ωB97M-V//ωB97X-D3(BJ) predicts that the gas-phase dissociative ionization e⁻ + SiHClBr2 → SiHBr2 + Cl⁺ + 2 e⁻ (remark: not checked against measurements) has a thermochemical threshold energy at 0 K of 17.66 eV.
transition-state theory with Eckart tunneling on PBE0-D3(BJ)//ωB97X-D3(BJ) gives the gas-phase addition reaction of MoO₂I₂ with SiH₄ giving MoH(O)(SiH₃O)I₂ (remark: not checked against measurements; may be far slower at low pressure) a log10 of the rate constant in cm³ molecule⁻¹ s⁻¹ (100 °C, high-pressure limit) of -23.9, a log10 of the rate constant in cm³ molecule⁻¹ s⁻¹ (200 °C, high-pressure limit) of -21.7, a log10 of the rate constant in cm³ molecule⁻¹ s⁻¹ (300 °C, high-pressure limit) of -20.2 and a log10 of the rate constant in cm³ molecule⁻¹ s⁻¹ (400 °C, high-pressure limit) of -19.2.
HSE06-D3//r²SCAN+rVV10 predicts that GeCl4 adsorbed on Si(100)-(2×1), with one OH and one H on each dimer, and every OH on the same side of the row (coverage 0.85 per nm², reacted: split into GeCl3 (on Si) and Cl (on Si), 1 Ge-Cl bond opened) (remark: not checked against measurements; the clean slab may have lower forms; other products may be lower) has a reactive adsorption energy from the gas (negative if exothermic) of -1.55 eV.
ωB97M-V//ωB97X-D3(BJ) gives the gas-phase dissociation SiMeF3⁻ → SiMeF2⁻ + F (remark: not checked against measurements; the ion is at best metastable) a dissociation energy at 0 K of 4.41 eV.
r²SCAN+rVV10 predicts that the etch step (*N)2SiF2 + COF2(g) → (*N)SiF3 + *N(COF) (COF2 breaking the Si-N back bond; once the site has reacted with 1 HF; the site also has a dative bond to *NH2) on β-phase Si₃N₄ (0001) surface functionalized with NH₂ at 6.0 groups/nm² and NH at 6.0 groups/nm² (1.50 nm² cell) (remark: so low a frequency is only rough) has a lower bound on the transition state's imaginary frequency of 149 cm-1.
LAK on r²SCAN geometries predicts that an O atom (bonded to 4 In at 2.16 to 2.40 Å) in amorphous mixed oxide of indium, gallium and zinc in the atomic proportions 2:1:1 (defect-free, quenched sample 4) (remark: such values missed their lab check; a learned potential made the glass) has a quadrupole coupling C_Q of ¹⁷O of -2.36 MHz.
one-shot HSE06 on r²SCAN+rVV10 orbitals and geometries predicts that a free-standing θ-Al₂O₃(001) slab (C2/m) with 6 cation layers (indexed on a 11.8 × 2.9 × 5.6 Å cell, 2×1 cell, with 1 H2O taken up on each face per 34 Å² cell) (remark: this method missed its lab check; sensitive to the arrangement of H; the k-mesh can miss a band edge) has an ionisation energy (from the bulk band edge, mean of both faces) of 7.84 eV.
transition-state theory on ωB97M-V//r²SCAN+rVV10 gives the reaction OH* + CF3COOH → O2CCF3* + H2O on methylated a-SiO₂ representing SiOCH, with surface densities of 2.8 nm⁻² for Si-CH₃ and 1.4 nm⁻² for OH (1.45 nm² cell, gas at 10 Pa) (remark: r2SCAN+rVV10 missed its lab check on sticking probabilities; one patch of a glass that a learned potential made; the slab may have a lower form) a log10 of the net rate per site in s⁻¹, ignoring competing reactions (150 °C) of -4.3, a log10 of the net rate per site in s⁻¹, ignoring competing reactions (250 °C) of -3.8, a log10 of the net rate per site in s⁻¹, ignoring competing reactions (350 °C) of -3.3 and a log10 of the net rate per site in s⁻¹, ignoring competing reactions (450 °C) of -3.0.
B2GP-PLYP-D3(BJ)//ωB97X-D3(BJ) predicts that the gas-phase dissociative electron attachment e⁻ + TaCl4(OPh) → TaCl4 + OPh⁻ (remark: not checked against measurements) has a thermochemical threshold energy at 0 K of 1.28 eV.
transition-state theory on r²SCAN+rVV10 gives the reaction Si-O + NH3 → Si-NH2 + H-O of one molecule with one Si-O bond in FSG dielectric (SiOF) with [F] = 7 at.% (Si₃₆F₈O₆₈) (at one 1.62 Å bond picked as typical, with the attacked Si bonded to 4 O, and the leaving O to 2 Si at an angle of 150° to the bond) (remark: not checked against measurements; the glass is a bond-switching model; no tunnelling or back reaction) a log10 of the prefactor in s⁻¹ (including the zero-point term, 900 °C) of 10.8.
r²SCAN + a Boltzmann size-effect model gives cubic Laves phase Al₂Lu ((110) top surface, current along [1-10], single crystal with fully diffuse surfaces) (remark: not checked against measurements; its bulk resistivity comes from a calculation that missed its lab check) a thin-film resistivity at 295 K (5 nm thick) of 36.5 μΩ cm, a thin-film resistivity at 295 K (10 nm thick) of 28.4 μΩ cm and a thin-film resistivity at 295 K (20 nm thick) of 24.3 μΩ cm.
LAK on r²SCAN geometries gives the 48 Ga atoms in amorphous In-Ga-Zn oxide (In:Ga:Zn = 1:4:1) (defect-free, quenched sample 2) (remark: such values missed their lab check; a learned potential made the glass) a mean size of the quadrupole coupling C_Q of ⁷¹Ga (over all) of 16.1 MHz, a mean size of the quadrupole coupling C_Q of ⁷¹Ga (over the 28 bonded to 4 O) of 17.2 MHz, a mean size of the quadrupole coupling C_Q of ⁷¹Ga (over the 16 bonded to 5 O) of 14.7 MHz and a mean size of the quadrupole coupling C_Q of ⁷¹Ga (over the 4 bonded to 6 O) of 13.3 MHz.
ωB97M-V//ωB97X-D3(BJ) gives the gas-phase reaction GeF₂Cl₂⁻ → GeFCl₂⁻ + F (remark: not checked against measurements) a dissociation energy at 0 K of 3.15 eV.
DD-PBE0 on HSE06 geometries predicts that the complex formed by silicon at the hafnium position and interstitial hydrogen in monoclinic HfO₂ (charge 0, spin 1/2, about C1 symmetry, nucleus: H with 1 O at 1.00 Å, part of the defect, 1.9 Å from the atom with the most spin) (remark: this charge is never the stable one) has an isotropic ¹H hyperfine coupling a of 1.26 MHz, an axial ¹H hyperfine coupling b (A∥ = a + 2b) of 37.5 MHz and a net spin on the atom (in its Voronoi cell) of 0.230 electrons.
r²SCAN-D4//ωB97X-D3(BJ) gives the gas-phase dissociative ionization e⁻ + Si(NMe2)(OMe)3 → Si(OMe)3⁺ + NMe2 + 2 e⁻ (remark: not checked against measurements) a thermochemical threshold energy at 0 K of 10.21 eV.
ωB97X-D3(BJ) gives the reactant complex of the gas-phase ligand exchange SiH3N(CH3)2 + Zn(C2H5)2 → SiH3CH2CH3 + Zn(N(CH3)2)(C2H5) (singlet) a Si-N distance (bond that the reaction breaks) of 1.76 Å, a Si-N Mayer bond order (bond that the reaction breaks) of 0.95, a Zn-C distance (bond that the reaction breaks) of 1.98 Å, a Zn-C Mayer bond order (bond that the reaction breaks) of 0.96, a Si-C distance (bond that the reaction forms) of 3.46 Å and a Si-C Mayer bond order (bond that the reaction forms) of 0.03.